First-principles data

Task: estimate the r²SCAN-D4//ωB97X-D3(BJ) result for the gas-phase dissociative electron attachment e⁻ + S(OH)(OEt) → S(OH)⁻ + OEt (remark: not checked against measurements; a structure keeps a stray imaginary mode).
Answer: thermochemical threshold energy at 0 K 1.06 eV

Task: estimate the r²SCAN+rVV10 result for a surface Hf atom (bonded to 6 O, and to O of the adsorbate; 1.8 Å below the adsorbate-free surface's top heavy atom) beside intact adsorbed tBuCOOH on HfO₂(-111) (monoclinic, hydroxylated, 2.3 terminal OH nm⁻² + 2.3 bridging OH nm⁻²) (0.76 nm⁻² coverage) (remark: at best metastable, as a reacted form is lower).
Answer: shortest bond length Hf-O 2.08 Å, longest bond length Hf-O 2.26 Å and bond length Hf-O (to the adsorbate) 2.21 Å

Task: estimate the r²SCAN-D4//ωB97X-D3(BJ) result for gaseous Al(CH2Ph)Cl2 (name: (benzyl)dichloroaluminium) (remark: not checked against measurements).
Answer: adiabatic electron affinity 1.21 eV and anion vertical detachment energy 2.30 eV

Task: estimate the rev-vdW-DF2 result for the reaction CH2CCH2* → CH2CCH* + H* on Ru(0001) (remark: not checked against measurements).
Answer: reaction energy (each species adsorbed separately) -0.50 eV

Task: estimate the LAK on r²SCAN geometries result for an O atom (bonded to 2 In and 2 Zn; 2.95 Å from the defect) at an O vacancy holding one H (charge -1; as H on metal; the missing O was bonded to 1 In and 2 Ga; nearest metals Ga at 1.6 Å, In at 2.3 Å, Ga at 2.6 Å, Zn at 3.5 Å and Ga at 3.5 Å) in amorphous InGaZnO4 of low density (5.53 g/cm³) (remark: such values missed their lab check; a learned potential made the glass; metals trap two of the electrons, and in HSE06 such forms are almost never as stable as charge +1; includes a lasting rearrangement of the glass).
Answer: quadrupole coupling C_Q of ¹⁷O -3.86 MHz

Task: estimate the PBE0-D3(BJ) result for the gas-phase reaction Si2Cl6 → SiCl4 + SiCl2.
Answer: magnitude of the transition state's imaginary frequency 131 cm-1, Si-Cl distance in the transition state (breaking bond) 2.467 Å, Si-Si distance in the transition state (breaking bond) 2.539 Å and Si-Cl distance in the transition state (forming bond) 2.18 Å

Task: estimate the DD-PBE0 on HSE06 geometries result for a Sn_Zr center in monoclinic ZrO₂ (charge +1, spin 1/2, about C1 symmetry, nucleus: Zr with 7 O at 2.04 to 2.25 Å, 2.22 Å from the atom with the most spin) (remark: the isotropic part lacks core polarization).
Answer: axial ⁹¹Zr hyperfine coupling b (A∥ = a + 2b) 0.45 MHz

Q: What does rev-vdW-DF2//r²SCAN+rVV10 give for low (α) cristobalite SiO₂(101) with 4.9 nm⁻² single silanols, after Cl substitution of 0.6 nm⁻² OH (periodic surface cell, 1.63 nm² in area)?
A: The shift of the vacuum level from the unmodified surface (against the potential deep in the slab) is 0.07 eV.

Task: estimate the LC-ωPBE-D3(BJ)/SMD//B3LYP-D4 result for the aqueous cleavage of the Si-C bond of Si(OH)3-C≡CH (a cluster model of a low-k film, as made or after a plasma) by HF (with 3 extra explicit water molecules and 1 M etchant, via an associative route) (remark: this method missed its lab check).
Answer: Gibbs energy barrier at 25 °C (largest rise from the reactants or any minimum reached first) 92.7 kJ/mol and log10 of the Eyring rate per bond in s⁻¹ (25 °C, 1 mol/L of etchant) -3.4

Task: estimate the HSE06 ΔSCF on r²SCAN+rVV10 geometries result for a surface Si atom (bonded to 3 Si, and to O and Ru of the adsorbate; 1.2 Å below the adsorbate-free surface's top heavy atom) beside reacted RuO4 (split into O2Ru (on Si) and 2 × O (on Si)) on Si(100)-(2×1), with one H on each dimer atom (coverage 0.85 per nm²) (remark: its lab check passed, but had no case like this; other products may be lower).
Answer: core-level Si 2p3/2 binding energy (from the vacuum level of the adsorbate-free surface, calibrated to one measured line) 104.91 eV and core-level Si 2p3/2 binding-energy shift (relative to the substrate's own line) 1.00 eV

Q: What does PBEsol on HSE06 geometries give for a vacancy of Al next to interstitial H in α-Al2O3 in R-3c (charge -1, spin 1/2, about C1 symmetry, nucleus: Al with 6 O at 1.82 to 1.98 Å, 1.93 Å from the atom with the most spin)?
A: The quadrupole coupling eQVzz/h of ²⁷Al is 3.32 MHz and the net spin on the atom (in its Voronoi cell) is -0.003 electrons.

Q: What does r²SCAN+rVV10//rev-vdW-DF2 give for the reaction N2H4* → 2 NH2* on Ir(111) precovered with 7.8 NH per nm² (1.03 nm² cell) (remark: the same calculation in rev-vdW-DF2 missed its lab check on clean surfaces' barriers; the barrier may be too high, as the path starts above the reactants' lowest state; the layer rearranges into a higher form than its reference, and a lower one may exist)?
A: The reverse activation barrier from the separately adsorbed products is 1.37 eV and the energy of the transition state less that on the clean surface, both relative to the gas is 1.21 eV.

Task: estimate the a mean-field microkinetic model on r²SCAN+rVV10//rev-vdW-DF2 (worse than guessing on published processes) result for thermal ALD of Al3Ti on Al-terminated Al3Ti(110) from TiF4, then Al(N(CH3)2)3, then H2 (doses: 10 Pa for 2 s then 100 Pa for 10 s then 100 Pa for 10 s, with 5 s purges) (remark: this model missed its lab check; saturation is unsure, as dense layers rebuild the surface; no growth of Al3Ti, with solid TiC favoured; that may be false, as this functional puts deposition too far uphill).
Answer: net Al growth per cycle (100 °C) 0.00 atoms/nm² and net Ti growth per cycle (100 °C) 0.00 atoms/nm²

Q: What does HSE give for the V_N-Li_Ga complex in wurtzite GaN in No. 186 (M_tot = 0 μ_B at q = +1, M_tot = 1 μ_B at q = 0) (remark: one charge is never the lowest (negative U); such energies were too low in their lab check)?
A: The vertical emission energy if radiative (electron capture at charge +1) is 0.77 eV, the vertical photoionization energy (electron release from charge 0) is 2.76 eV, the vertical emission energy if radiative (hole capture at charge 0) is 0.45 eV and the vertical photoionization energy (hole release from charge +1) is 2.44 eV.

Q: What does PBEsol ΔSCF on r²SCAN+rVV10 geometries give for a surface Mo atom (bonded to 10 Mo, and to C of the adsorbate; level with the adsorbate-free surface's top heavy atom; one of 6 alike) beside reacted InMe3 (split into CH3In (on Mo) and 2 × CH3 (on Mo)) on bare Mo(110) slab (0.89 nm⁻² coverage) (remark: its lab check passed, but had no case like this; other products may be lower)?
A: The core-level Mo 3d5/2 binding energy (from the Fermi level, calibrated to one measured line) is 227.73 eV and the core-level Mo 3d5/2 binding-energy shift (relative to the substrate's own line) is -0.16 eV.

Task: estimate the r²SCAN+rVV10 result for one N2 molecule in glassy Si₂N₂O (at one cell's bottleneck, in a ring of 6 Si, 5 N and 1 O atoms, centred 1.83 Å from the nearest atom of the undisturbed glass, closest contact N to N 2.33 Å) (remark: not checked against measurements; a learned potential made the glass; for the intact gas, which may also react with the glass).
Answer: barrier to permeation (highest point of the easiest path through the glass, relative to the free gas) 3.87 eV, barrier to diffusion (highest point of the easiest path through the glass, relative to the lowest site) 3.12 eV and zero-point correction to the barrier to permeation 0.07 eV

Q: What does PBEsol with a finer k-mesh on r²SCAN+rVV10 geometries give for a short-circuited metal-ferroelectric-metal capacitor of P4mm PbTiO₃(001) with RuO₂-terminated SrRuO₃(001) as the metal (25 cation planes with PbO outermost, SrRuO₃ (Pm-3m perovskite) strained to the film's in-plane cell, sharp-interface monodomain model) (remark: the same calculation in HSE06 missed its lab check; carriers spilled into the film in r2SCAN+rVV10, so barriers and fields reflect a pinned band edge, not the interface)?
A: The electron barrier (interface that the polarization points away from) is 1.04 eV, the electron barrier (interface that the polarization points toward) is -0.07 eV, the hole barrier (interface that the polarization points away from) is 0.62 eV and the hole barrier (interface that the polarization points toward) is 1.73 eV.

Q: What does r²SCAN + Kubo-Greenwood on PBEsol geometries give for amorphous Hf2Si (melt-quenched, atoms at rest) (remark: this method missed its lab check on glasses; not fully relaxed; a learned potential made the glass)?
A: The residual resistivity is 205 μΩ cm.

Q: What does r²SCAN give for the 72 In atoms in amorphous In2O3 (defect-free, quenched sample 3) (remark: such values missed their lab check, which had only other elements; a learned potential made the glass)?
A: The mean size of the quadrupole coupling C_Q of ¹¹⁵In (over all) is 197 MHz, the mean size of the quadrupole coupling C_Q of ¹¹⁵In (over the 3 bonded to 4 O) is 233 MHz, the mean size of the quadrupole coupling C_Q of ¹¹⁵In (over the 33 bonded to 5 O) is 196 MHz and the mean size of the quadrupole coupling C_Q of ¹¹⁵In (over the 36 bonded to 6 O) is 196 MHz.

Task: estimate the r²SCAN + a Boltzmann size-effect model result for CsCl-type RuSi (single-crystalline, (111) top surface, in-plane current with I ⟂ [10-1], specularity parameter p = 0 at all surfaces) (remark: not checked against measurements; its bulk resistivity comes from a calculation that missed its lab check).
Answer: thin-film resistivity at 295 K (5 nm thick) 19.3 μΩ cm, thin-film resistivity at 295 K (10 nm thick) 12.7 μΩ cm and thin-film resistivity at 295 K (20 nm thick) 8.88 μΩ cm

Task: estimate the B3LYP-D4/C-PCM with 12 explicit outer waters result for [Ta(C₂H₂O₃)(OH)₃(H₂O)] in aqueous solution (octahedral, singlet, ligand bound by 1 alcohol O and 1 carboxyl O; ligand, in any protonation state: glycolate).
Answer: mean bond length from Ta to the ligand's alcohol O 1.984 Å, mean bond length from Ta to the ligand's carboxyl O 2.110 Å, mean bond length from Ta to hydroxide 1.922 Å, mean bond length from Ta to water 2.298 Å, number of hydrogen bonds donated to the outer waters 5 and number of hydrogen bonds accepted from the outer waters 5

Task: estimate the ωB97M(2)//PBE0-D3(BJ) result for the gas-phase reaction WO2Me2 → WO2Me + Me.
Answer: bond dissociation enthalpy at 298 K 346.9 kJ/mol

Q: What does r²SCAN give for the Li_Ga-Li_Ga complex in beta-Ga₂O₃ in No. 12 (most favourable atomic arrangement for each defect charge) (remark: not checked against measurements)?
A: The relaxation volume (charge 0) is 7.6 Å³, the slope of the formation energy with tensile biaxial strain in the (001) plane (charge 0) is -277 meV/% and the slope of the formation energy with tensile strain under uniaxial stress along [100] (charge 0) is -200 meV/%.

Q: What does ωB97M-V give for the gas-phase reaction VBr4 + NH3 → VBr3(NH2) + HBr?
A: The magnitude of the transition state's imaginary frequency is 500 cm-1, the N-H distance in the transition state (breaking bond) is 1.207 Å, the V-Br distance in the transition state (breaking bond) is 3.602 Å, the Br-H distance in the transition state (forming bond) is 1.766 Å and the V-N distance in the transition state (forming bond) is 1.934 Å.

Task: estimate the HSE06 (relaxed in HSE06) result for F occupying the oxygen site in amorphous 1:1:2 In-Ga-Zn oxide (O site, originally CN = 3 with r(O–Ga) = 1.80, 1.88 Å and r(O–Zn) = 1.96 Å, EC − EF = 0, w.r.t. ½F₂ and ½O₂) (remark: a learned potential made the glass; not checked against measurements; one site in one model).
Answer: formation energy (charge +1) -0.03 eV and formation energy (charge -1) 0.83 eV

Task: estimate the transition-state theory on ωB97M(2)//PBE0-D3(BJ) result for the gas-phase reaction AlH2(NEt2) → AlH3 + EtN=CHMe (remark: not checked against measurements; the saddle lies below the separated products).
Answer: log10 of the high-pressure rate constant in s⁻¹ (200 °C) -2.8, log10 of the high-pressure rate constant in s⁻¹ (300 °C) 0.1 and log10 of the high-pressure rate constant in s⁻¹ (400 °C) 2.1

Task: estimate the transition-state theory on optB88-vdW//r²SCAN+rVV10 result for the reaction [C6H8]H* + RuO4 → [C6H8]ORuO2(OH)* at a full inhibitor layer of 1-hexyne (bound by BuCCH → C6H9* + ½ H2; 6.1 per nm²) on Cu(111) (clean surface) (lateral cell area 1.48 nm², under 10 Pa of gas) (remark: not checked against measurements; an unconfirmed saddle; each molecule is taken to wait as the bound ion; the adsorbed precursor is ionized, so this holds only at about one per cell; with estimated vibrations).
Answer: log10 of the rate constant of the reaction from the adsorbed state in s⁻¹ (250 °C) 0.2

Task: estimate the optB88-vdW//rev-vdW-DF2 result for the CCHCHCCHC* fragmentation step giving CCHCHC* + CHC* on an Rh(111) slab (remark: not checked against measurements).
Answer: reaction energy (each species adsorbed separately) 0.33 eV

Task: estimate the ωB97M-V//ωB97X-D3(BJ) result for gaseous TiCl(OH)2⁺ (cation of: chlorodihydroxotitanium).
Answer: ground-state spin multiplicity 1

Task: estimate the r²SCAN + Boltzmann transport result for D022 Al3Hf(112) under a thin melt-quenched Al2O3 layer (overlayer of 52 atoms/nm², configurational average (n = 2), 116 Å² surface supercell) (remark: this method missed its lab check on pure metals; a learned potential made the layer).
Answer: diffuseness 1 - p of electron scattering (share of drift momentum lost, 0 if specular) 0.855, added resistivity times thickness per surface of a thick film (averaged over current directions) 22.67 μΩ cm nm, added resistivity times thickness per surface of a thick film (current along [11-1]) 26.58 μΩ cm nm and added resistivity times thickness per surface of a thick film (current along [1-10]) 18.74 μΩ cm nm

Q: What does RPBE on r²SCAN+rVV10 geometries give for one Au atom on free-standing graphene with a 21.8° tilt boundary of pentagons and heptagons (remark: not checked against measurements)?
A: The barrier to pass through the sheet from where it lands is 6.72 eV.

Q: What does HSE06 (relaxed in HSE06) give for hydrogen interstitial defect in amorphous In-Ga-Zn oxide of metal composition In:Ga:Zn = 3:2:1 (averaged over sites) (remark: a learned potential made the glass; probably too shallow; leaves out levels buried in the valence band, so may be too shallow)?
A: The filled Kohn-Sham level of H relative to the conduction band minimum (charge -1) is -2.00 eV.